Calculated properties

DFT (r2SCAN) predicts that an O atom (bonded to 1 In, 2 Ga and 1 Zn; 3.20 Å from the defect) at an O vacancy holding one H (charge +1; as H on metal; the missing O was bonded to 3 In; nearest metals In at 2.1 Å, In at 2.1 Å, In at 2.2 Å, Zn at 2.9 Å and Ga at 3.4 Å) in amorphous InGaZnO₄ quenched at 3 K/ps (remark: such values missed their lab check; a learned potential made the glass; the sign means little, as η is near 1) has a quadrupole coupling C_Q of ¹⁷O of 1.61 MHz and a field-gradient asymmetry η of 0.97. rev-vdW-DF2//r2SCAN+rVV10 predicts that AlMe3 adsorbed on α-cristobalite SiO2(101) with 4.9 OCH3 per nm² (coverage 0.61 per nm², reacted: split into AlC2H6 (on O) and C2H6 (with CH3 from the surface, unbound), 1 Al-C bond opened) (remark: not checked against measurements; counts from the monomer, though the vapour can be largely dimers; other products may be lower) has a reactive adsorption energy from the gas (negative if exothermic) of -3.00 eV.